Calculated properties

clean W(110) vs. amorphous SiO2 with 4.1 OH/nm², initial uptake of HfCl4 after the inhibitor benzotriazole (100 Pa; a full layer wherever it stays), precursor at 10 Pa
functional: transition-state theory on optB88-vdW//r2SCAN+rVV10 (no better than guessing on published processes)
remark: r2SCAN+rVV10 missed its lab check on sticking probabilities; first steps on ideal surfaces, not a film's selectivity; one patch of a glass that a learned potential made; the limits are for a further step that takes 1 s or no time; the slab has a lower form; this approach missed its lab check on selectivity; uptake on SiO2 may be too low; uptake on W(110) may be too high
log10 uptake-rate ratio, W(110) over SiO2, at 250 °C (lower bound): -0.4
log10 uptake-rate ratio, W(110) over SiO2, at 350 °C (lower bound): -2.6
upper bound on log10 of the uptake-rate ratio, W(110) to SiO2, at 250 °C: 1.0
upper bound on log10 of the uptake-rate ratio, W(110) to SiO2, at 350 °C: 1.4